Calculated properties

V3Co2Si in Fd-3m by GGA-PBE → enthalpy of formation -0.33 eV atom⁻¹
rock-salt HfN in Fm-3m by GGA-PBEsol → near-Fermi-level density of states (DOS, window half-width ≈ 0.2 eV) 0.298 states/eV per atom
BaPbTi2O6 in P4mm, on the lattice of SrPbTi2O6 by GGA-PBEsol (remark: without LO-TO splitting) → highest phonon wavenumber at q = 0 (without LO–TO splitting) 774 cm^-1
SmLa in R-3m by GGA-PBE → enthalpy of formation 0.02 eV atom⁻¹